DFT results

compound	symmetry	system	theory	remark	result
triclinic VRuTi8Na2O22	No. 1	-	r2SCAN+U	-	bulk modulus B0 108 GPa
hexagonal ordered Ba0.5Ca0.5S	No. 194	-	r²SCAN	-	magnetization M 0.00 μB/atom
Sn2VO3	P-1	-	r2SCAN+U+rVV10	-	ρ 5.76 g cm⁻³; total DOS at the Fermi energy 0.143 per eV per atom
monoclinic NiCrSi2	No. 11	-	r²SCAN	-	ρ 5.49 g cm⁻³; energy relative to competing phases 166 meV/atom; atomization energy per atom 4.58 eV/atom; total DOS at the Fermi energy 0.23 per eV per atom
Ca2Mg2Cd2NiO7	R-3m	-	r²SCAN	-	V/N 11.5 Å³/atom
monoclinic Ni3Te5	No. 12	-	r2SCAN+rVV10	-	ρ 7.88 g cm⁻³; atomization energy per atom 3.62 eV/atom; total DOS at the Fermi energy 0.589 per eV per atom
tetragonal MnV2H6	No. 139	-	r²SCAN	-	ρ 4.46 g cm⁻³; energy relative to competing phases -13 meV/atom; atomization energy per atom 3.17 eV/atom; total DOS at the Fermi energy 0.18 per eV per atom
hexagonal Mn3Ti3Si2As	No. 189	-	r²SCAN	-	modulus of elasticity in shear 88 GPa; Young modulus 213 GPa
hexagonal PdNiGe	No. 189	-	r²SCAN	-	formation energy -0.40 eV/atom
cubic CdCu2O4	No. 227	-	r²SCAN	-	maximum local magnetic moment 1.01 μ_B; magnetisation μ0M 0.59 T; energy advantage of parallel spin alignment over the best alternative arrangement 7 meV per magnetic atom
MgZr2NbO3N3	R3	-	r²SCAN	-	modulus of elasticity in shear 77 GPa; Young modulus 203 GPa
monoclinic WSnCoO6	No. 3	-	r2SCAN+U+rVV10	-	V/N 11.2 Å³/atom
orthorhombic Al4Ni3	No. 65	-	r²SCAN	-	magnetization M 0.00 μB/atom
monoclinic Y2Sr2S5	No. 11	-	r²SCAN	-	V/N 25.6 Å³/atom
monoclinic WRuCu2O6	No. 7	-	r²SCAN	-	V/N 11.2 Å³/atom
Ag2S2O5	Imm2	-	r2SCAN+rVV10	-	magnetization M 0.00 μB/atom
monoclinic SnZrS4	No. 13	-	r2SCAN+rVV10	-	V/N 23.3 Å³/atom
MgVBe2	P21/m	-	r²SCAN	-	ρ 2.98 g cm⁻³; energy relative to competing phases 83 meV/atom; atomization energy per atom 3.60 eV/atom; total DOS at the Fermi energy 0.41 per eV per atom
monoclinic ReN2	No. 14	-	r²SCAN	-	ρ 13.25 g cm⁻³; energy relative to competing phases 89 meV/atom; atomization energy per atom 5.67 eV/atom
monoclinic FeMnF6	No. 14	-	r2SCAN+U	-	energy of the lowest non-altermagnetic order relative to the lowest altermagnetic order -13.9 meV per magnetic atom
tetragonal GaMnPd2	No. 139	-	LDA, by the generalised Bloch theorem	-	E(lowest collinear) − E(spin spiral) via the generalized Bloch theorem 6.0 meV per magnetic atom; real-space period of the spiral magnetic order using the generalised Bloch theorem 28 Å
orthorhombic Li4Co2PO4F5	No. 36	-	r2SCAN+U	-	calculated band gap 3.42 eV
orthorhombic In2CoPr	No. 65	double counting: fixed, bands: r2scan, kelvin: 600	r2SCAN+DMFT at 600 K with a fixed double counting, paramagnetic	4f levels left out; 4f moments left out	calculated paramagnetic-phase band gap from dynamical mean-field theory 0.0 eV; m*/m_band (DMFT) 1.34; DMFT Sommerfeld coefficient per mole of formula units 10.4 mJ/(mol K²); maximum persistent local magnetic moment along one axis in the paramagnetic state (DMFT) 0.35 μ_B; maximum DMFT instantaneous local moment √⟨m_z²⟩ 1.47 μ_B
MgAu	I41/amd	(114) surface	r²SCAN	-	work function φ 3.93 eV
hexagonal Al2WAs4	No. 194	-	r2SCAN+rVV10	-	ρ 6.00 g cm⁻³; energy relative to competing phases 259 meV/atom; atomization energy per atom 4.15 eV/atom; total DOS at the Fermi energy 0.03 per eV per atom
TaNbC2	P63/mmc	-	r²SCAN	-	calculated band gap 0.00 eV
BiNb2O7	Pc	-	r2SCAN+rVV10	-	ρ 6.73 g cm⁻³; energy relative to competing phases 52 meV/atom; atomization energy per atom 5.99 eV/atom
hexagonal Co13Ca3C2	No. 191	-	r²SCAN	the magnetic order is undecided	maximum local magnetic moment 2.06 μ_B; magnetisation μ0M 0.96 T; abs((N_↑ − N_↓)/(N_↑ + N_↓)) at EF 64 %; energy advantage of parallel spin alignment over the best alternative arrangement 1 meV per magnetic atom
monoclinic VAl2MnSe5	No. 8	-	r²SCAN	-	bulk modulus B0 28 GPa
monoclinic Ge3SiTe5	No. 14	-	r²SCAN	-	V/N 31.8 Å³/atom
orthorhombic In2Mn3Cr3	No. 38	-	r²SCAN	-	magnetization M 0.94 μB/atom
monoclinic ZrYAsS5	No. 14	-	r2SCAN+rVV10	-	calculated smallest direct gap 1.60 eV